Calculated properties

gamma-MoC (P-6m2), Rh substituting for Mo, 1 in 18 by BEEF-vdW (remark: doubtful: it includes the strain energy of another functional's geometry) → substitution energy E_sub 1.9 eV
zinc-blende gallium phosphide, substitutional Ru impurity at the Ga site (RuGa), 1-in-27 replacement by r2SCAN meta-GGA (remark: doubtful) → substitution energy E_sub 1.6 eV
ScZrPd6 (P4/mmm), Hf substituting for Zr, 1 in 4 by r2SCAN meta-GGA → substitution energy E_sub -0.2 eV
Sc3AuIn2 (P4/mmm), substitutional Sn impurity at the In site (SnIn), 1-in-8 replacement by optB88-vdW (remark: doubtful: it includes the strain energy of another functional's geometry) → substitution energy E_sub -0.3 eV
Cu9GaAl2 (P4/mmm), substitutional Cd impurity at the Al site (CdAl), 1-in-8 replacement by r2SCAN meta-GGA → substitution energy E_sub 1.1 eV
beta-zirconium molybdate, substitutional W impurity at the Mo site (WMo), 1-in-8 replacement by r2SCAN meta-GGA (remark: doubtful) → substitution energy E_sub -0.7 eV
Bi3Se3O (P63/m), substitutional H impurity at the O site (HO), 1-in-4 replacement by r2SCAN+D3(BJ) → substitution energy E_sub 3.6 eV
Ba2SiO2S2 (P21/m), substitutional Cl impurity at the S site (ClS) (5-fold site), 1-in-8 replacement by r2SCAN meta-GGA → substitution energy E_sub 0.9 eV